SnPb2Si (R3m); LDA; mean density of states in a window of roughly ±0.4 eV centred on EF: 0.182 states/eV per atom
orthorhombic CuBa2O3 (Immm), +1.5% biaxial strain parallel to (001); LDA; computed band gap Eg: 0.0 eV
rhombohedral AlV3Nb2 (R-3m); r2SCAN; mean density of states in a window of roughly ±0.2 eV centred on EF: 1.000 states/eV per atom
rhombohedral Ag3CuScMg (R3m); LDA (remark: doubtful: it includes the strain energy of another functional's geometry); excess enthalpy over a mechanical mixture of F-43m MgScCu4 and F-43m MgScAg4: 20.39 meV/atom